According to r2SCAN, intermetallic Ca₂PdCu [P2₁/m, No. 11] has a color coordinate L* of 81, a CIE 1976 a* coordinate of 2, a colour coordinate b* of 11 and a CIELAB chroma C* of 11. At the r²SCAN+rVV10 level, Rb₃CaCe₃S₈ (rubidium calcium cerium sulfide) [R3̄m, No. 166] shows a formation enthalpy of -2.0 eV/atom. At the r²SCAN+rVV10 level, C₁₅H₁₁Cl₂NOS [P1̄, No. 2] shows a mean atomic volume of 11 Å^3/atom. At the r²SCAN+U level, Ba3PaPu2O9 [C2/m] shows a magnetic moment of 0.0 μ_B/atom. According to r2SCAN, Mg3Pd12Bi [P4/mmm] has a formation enthalpy of -0.4 eV/atom. According to r2SCAN, intermetallic Ca₂Pb [Pnma, No. 62] has an average Bader volume per Ca atom of 17.4 Å^3 and an average Bader volume per Pb atom of 63.1 Å^3. According to HSE06, C₁₄H₁₉NO₃ [P2₁, No. 4] has a theoretical bandgap energy of 5.6 eV. According to r²SCAN+rVV10, In₆ICl₅ [C2/m, No. 12] has a formation enthalpy of -0.9 eV/atom. According to r2SCAN, YMg3Ag2 [C2/m] has an interband contribution to ε2 at 0.5 eV of 112, an interband contribution to ε2 at 0.75 eV of 64, an interband contribution to ε2 at 1 eV of 36, an interband contribution to ε2 at 1.25 eV of 24, an interband contribution to ε2 at 1.5 eV of 19 and an interband contribution to ε2 at 2 eV of 15. At the r2SCAN level, SrSnS2F [P4/nmm] (remark: metallic, and in good metals electrons carry most of the heat) shows a Pugh's ductility index (B/G) of 2.23, a longitudinal speed of sound of 4.38 km s⁻¹, a shear wave velocity of 2.32 km s⁻¹, an average sound velocity of 2.59 km s⁻¹, a characteristic Debye temperature Θ of 278 K and a minimum lattice thermal conductivity of 0.65 W m⁻¹ K⁻¹. At the r2SCAN level, intermetallic SrNi₂Sn [R3̄m, No. 166] shows a mean atomic volume of 22 Å^3/atom. According to r2SCAN, intermetallic Ru₂Pt [P3̄m1, No. 164] has a mean Bader effective charge QB of Ru of 0.14 e and a mean Bader effective charge QB of Pt of -0.28 e.